First-principles data

Hf4Zr2Se7S5, 2D sheet by DFT-r2SCAN (remark: doubtful: it includes the strain energy of another functional's geometry) → mixing enthalpy ΔH_mix with respect to Hf2ZrS6 and Hf2ZrSe6 in the same 2D structure -0.598 meV per atom
Hf2ZrSeS5, 2D sheet by DFT-r2SCAN (remark: doubtful: it includes the strain energy of another functional's geometry) → mixing enthalpy ΔH_mix with respect to Hf2ZrS6 and Hf2ZrSe6 in the same 2D structure -0.878 meV per atom